{"formula": "chlorine-modified amorphous HfO2 in which 5.0 out of 6.7 OH per nm² have been substituted by Cl", "case": "lateral cell area of 1.20 nm²", "xc": "r2SCAN+rVV10", "remark": "a rebuilt layer, which a real surface needn't reach; one patch of a glass that a learned potential made", "pre-modification mean Bader charge of surface Hf that becomes bonded to 1 added Cl [e]": 2.72, "q_Hf from Bader analysis, averaged over surface Hf with 1 bonded added Cl, after modification [e]": 2.67, "starting mean length of the surviving Hf–O back bonds at surface Hf to which 1 added Cl will be bonded [Å]": 2.146, "mean interatomic distance along intact Hf–O back bonds in the modified surface, for surface Hf binding 1 added Cl [Å]": 2.155}